HfPtGe (space group Pnma), neutral Hf-on-Pt antisite, 24-atom cell, from the pure elements
functional: GGA-PBEsol
formation enthalpy: 1.82 eV

hexagonal barium aluminum nitride Ba₃AlN₃ (space group P6₃/m, no. 176), neutral missing Ba atom (V_{Ba}), 42-atom supercell, referenced to the pure elements
functional: vdW-DF-cx
remark: doubtful: it includes the strain energy of another functional's geometry
formation enthalpy: 4.90 eV

ScAg8Zn4 (space group C2/m), neutral Zn-on-Ag antisite (14-fold site), 26-atom cell, from the pure elements
functional: BLYP
remark: doubtful: it includes the strain energy of another functional's geometry
formation enthalpy: -0.11 eV

beta-CsBiS2 (space group P21/c), neutral Cs vacancy, 32-atom cell, from the pure elements
functional: r²SCAN
formation enthalpy: 3.91 eV

triclinic hafnium telluride Hf₃Te (space group P1, no. 1), neutral Hf-on-Te antisite (Hf_{Te}), 32-atom simulation cell, Hf-rich chemical potentials
functional: HSE
remark: doubtful: it includes the strain energy of another functional's geometry
formation enthalpy: 0.86 eV

tetragonal intermetallic BaCa₂LaNi (space group P4/mmm, no. 123), neutral Ca-on-La antisite (Ca_{La}), 30-atom supercell, referenced to the pure elements
functional: vdW-DF2
formation enthalpy: 0.07 eV

tetragonal intermetallic SrY₂Sn₉ (space group P4/mmm, no. 123), neutral missing Sn atom (V_{Sn}) (site 4 of 4), 24-atom supercell, referenced to the pure elements
functional: LDA
remark: doubtful: it includes the strain energy of another functional's geometry
formation enthalpy: 1.06 eV

tetragonal intermetallic La₂Ir₃PtSn₄ (space group P4̄m2, no. 115), neutral missing Sn atom (V_{Sn}) (site 3 of 3), 30-atom supercell, referenced to the pure elements
functional: MACE-MPA-0 (machine-learned potential)
formation enthalpy: 2.22 eV

tetragonal intermetallic ScPd₂Ag (space group P4/mmm, no. 123), neutral Pd-on-Ag antisite (Pd_{Ag}), 32-atom supercell, referenced to the pure elements
functional: LDA
remark: doubtful: it includes the strain energy of another functional's geometry
formation enthalpy: -1.13 eV

rhombohedral intermetallic V₇Zn (space group R3̄m, no. 166), neutral missing vanadium atom (Va_{V}) (next to 13 V and 1 Zn), 32-atom simulation cell, Zn-rich chemical potentials
functional: PET-MAD-S 1.6 (machine-learned potential)
formation enthalpy: 2.79 eV

CaCu12 (space group C2/m), neutral Cu vacancy (site 3 of 3), 26-atom cell, Ca-rich
functional: SOGGA
remark: doubtful: it includes the strain energy of another functional's geometry
formation enthalpy: 1.23 eV

cubic hafnium rhodium boride HfRh₃B (space group Pm3̄m, no. 221), neutral missing B atom (V_{B}), 35-atom supercell, referenced to the pure elements
functional: GGA-PBEsol
remark: doubtful
formation enthalpy: -0.03 eV

monoclinic In₅Al₂P₄Sb₃ (space group Cm, no. 8), neutral Sb-on-In antisite (Sb_{In}) (site 1 of 5), 42-atom supercell, referenced to the pure elements
functional: HSE
remark: doubtful: it includes the strain energy of another functional's geometry
formation enthalpy: 1.70 eV

MnZnFe4O8 (space group F-43m), neutral O vacancy (next to 3 Fe and 1 Mn), 28-atom cell, from the pure elements
functional: GGA-PBEsol
formation enthalpy: 3.47 eV

orthorhombic intermetallic Ir₅In₃ (space group Cmmm, no. 65), neutral missing Ir atom (V_{Ir}) (site 2 of 3), 32-atom simulation cell, In-rich chemical potentials
functional: optPBE-vdW
remark: doubtful: it includes the strain energy of another functional's geometry
formation enthalpy: 0.34 eV

monoclinic Cu₂InSe₂S (space group Cc, no. 9), neutral missing Se atom (V_{Se}) (next to 3 Cu and 1 In), 36-atom supercell, referenced to the pure elements
functional: PET-OMAD-S (machine-learned potential)
formation enthalpy: 1.59 eV